Simulation summary

Ba2Pt3ZnSi4 (P-4m2) | r²SCAN | Ba 5p electron count per atom (filled states): 6.0 | band center ε_5p − EF of occupied Ba states: -12.84 eV | Pt 5d electron count per atom (filled states): 9.0 | band center ε_5d − EF of occupied Pt states: -3.76 eV | Zn 3d electron count per atom (filled states): 10 | band center ε_3d − EF of occupied Zn states: -7.46 eV
ScCuP2 (P4/nmm) | r²SCAN | minimum copper–phosphorus bond distance d_min: 2.38 Å | nearest-neighbour P–P distance: 2.53 Å | minimum scandium–phosphorus bond distance d_min: 2.72 Å
TiNiPd (C2/m) | r²SCAN | ⟨ε2^inter⟩ (800–2500 nm): 28
RbFeBr3 (P-1) | r²SCAN+U+rVV10 | hole mass 8° off the c-axis: 48 m0